L12 ScIr3 (space group Pm-3m)
functional: DFT-r2SCAN
density: 17.16 g/cm^3
average nearest-neighbor distance ⟨dNN⟩: 2.771 angstrom
cell parameter a: 3.918 angstrom
Sc-site bond length averaged over the 12 nearest neighbours: 2.771 angstrom

Rb2AuCuTe2 (space group C2/m)
functional: DFT-HSE06
remark: without LO-TO splitting
highest phonon wavenumber at q = 0 (without LO–TO splitting): 260 cm⁻¹